Simulation summary

Task: estimate the r2SCAN ΔSCF on r2SCAN+rVV10 geometries result for a surface Ru atom (bonded to 2 H, 6 Al and 4 Ru, and to B of the adsorbate; 0.2 Å above the adsorbate-free surface's top heavy atom) beside reacted B2H6 (split into B2H4 (on Ru) and 2 × H (on Ru)) on clean (110) surface of RuAl (adsorbate coverage of 1.00 per nm²) (remark: its lab check passed, but had no case like this; other products may be lower).
Answer: ΔBE(Ru 3d5/2) vs. the substrate peak 0.81 eV, Ru 3d5/2 XPS shift due to initial-state effects, measured from the substrate's own peak 0.69 eV and core-hole screening contribution to the Ru 3d5/2 BE shift relative to the substrate signal 0.12 eV

Q: What does PBEsol ΔSCF on r2SCAN+rVV10 geometries give for a Ru atom (in C7H5O2Ru; bonded to 7 C, and to O of the surface) of the adsorbed product of the step O-H* + RuCpEt(CO)2 → O-Ru(C5H5)(CO)2* + C2H6 on α-cristobalite SiO2(101) with 4.9 single silanols per nm² (coverage 0.61 per nm²) (remark: not checked against measurements; the product may have lower forms; less sure for a transition metal in a compound)?
A: The core-level Ru 3d5/2 binding-energy shift (relative to Ru bonded to 8 C in gaseous RuCpEt(CO)2) is 1.10 eV.

Q: What does r2SCAN ΔSCF on r2SCAN+rVV10 geometries give for a Ru atom (in O4Ru; bonded to 4 O, and to Si of the surface) of reacted RuO4 (split into Ru (on Si) and 4 × O (on Si)) on Cl-covered Si(100)-p(2×1) with all dimers doubly occupied (one Cl per dimer Si) (adsorbate coverage of 0.85 per nm²) (remark: not checked against measurements; other products may be lower; less sure, as electrons probably drifted into a level that the hole pulls down; less sure for a transition metal in a compound)?
A: The Ru 3d5/2 core-level shift with respect to Ru bound to 4 O atoms in gaseous RuO4 is -11.13 eV and the screening contribution to the Ru 3d5/2 binding energy shift with respect to Ru bound to 4 O atoms in gaseous RuO4 is -3.47 eV.

Task: estimate the RPBE ΔSCF on r2SCAN+rVV10 geometries result for a Ru atom (bonded to 10 C) of intact adsorbed (2,4-dimethylpentadienyl)(ethylcyclopentadienyl)ruthenium on Ru(0001) slab with an ordered (2×2) overlayer of O adatoms in threefold hcp positions (¼ monolayer) (adsorbate coverage of 0.99 per nm²) (remark: not checked against measurements; less sure for a transition metal in a compound).
Answer: core-level Ru 3d5/2 binding-energy shift (relative to Ru bonded to 10 C in gaseous Ru(EtCp)(dmpd), after adding the adsorbate-free surface's work function) 0.08 eV

Q: What does RPBE ΔSCF on r2SCAN+rVV10 geometries give for a Ru atom (in C8H10O2Ru; bonded to 6 C, and to 2 Mo of the surface) of reacted tricarbonyl(2,3-dimethylbutadiene)ruthenium (split into C8H10O2Ru (on Mo) and CO (on Mo)) on pristine Mo(110) (adsorbate coverage of 0.89 per nm²) (remark: not checked against measurements; other products may be lower; less sure for a transition metal in a compound)?
A: The core-level Ru 3d5/2 binding-energy shift (relative to Ru bonded to 7 C in gaseous Ru(dmbd)(CO)3, after adding the adsorbate-free surface's work function) is -2.39 eV.

Q: What does r2SCAN ΔSCF on r2SCAN+rVV10 geometries give for a Ru atom (in C8H10O2Ru; bonded to 6 C, and to O of the surface) of the adsorbed product of the step Ru(dmbd)(CO)3 → Ru(dmbd)(CO)2* + CO (dmbd = 2,3-dimethylbutadiene) on hydroxylated α-Al2O3(0001) slab carrying 15.3 bridging OH groups per square nanometer of surface (adsorbate coverage of 0.73 per nm²) (remark: not checked against measurements; the product may have lower forms; less sure for a transition metal in a compound)?
A: The core-level Ru 3d5/2 binding-energy shift (relative to Ru bonded to 7 C in gaseous Ru(dmbd)(CO)3) is -1.58 eV, the initial-state part of the Ru 3d5/2 shift (relative to Ru bonded to 7 C in gaseous Ru(dmbd)(CO)3) is -0.87 eV and the final-state (screening) part of the Ru 3d5/2 shift (relative to Ru bonded to 7 C in gaseous Ru(dmbd)(CO)3) is -0.71 eV.